Calculated properties

formula; space group; case; functional; result
Ba5Ga2Bi5; No. 12; -; DFT (LDA); mean density of states in a window of roughly ±0.4 eV centred on EF 0.423 states/eV per atom
La2O; No. 123; P substitutional on O, substitution level 1/8; hybrid DFT (HSE06); mean density of states in a window of roughly ±0.4 eV centred on EF 0.716 states/eV per atom
Ca4MgAg5; P4/mmm; Hf substituting for Ca (8-fold site), 1 in 16; DFT (PBEsol); mean density of states in a window of roughly ±0.4 eV centred on EF 0.585 states/eV per atom
L12 Ni3Fe; Pm-3m; Ta substituting for Fe, 1 in 8; r2SCAN+rVV10; "mean density of states in a window of roughly ±0.4 eV centred on EF 0.586 states/eV per atom; degree of spin polarisation around EF -53.92 %; net magnetic moment of the simulation cell (spin only) 37.69 μB; largest atomic spin magnetic moment 3.298 μB"
La2VPt3Si4; P-4m2; -; DFT (r2SCAN); "mean density of states in a window of roughly ±0.4 eV centred on EF 0.456 states/eV per atom; degree of spin polarisation around EF 6.50 %; largest atomic spin magnetic moment 2.057 μB"
ScNbPd14; No. 123; -; OFR2; mean density of states in a window of roughly ±0.4 eV centred on EF 1.013 states/eV per atom
La2RuNi3; No. 166; Zr substitutional on La, substitution level 1/8; HISS+SOC; mean density of states in a window of roughly ±0.4 eV centred on EF 0.505 states/eV per atom
MgZrRh; No. 62; -; optB88-vdW; mean density of states in a window of roughly ±0.4 eV centred on EF 0.607 states/eV per atom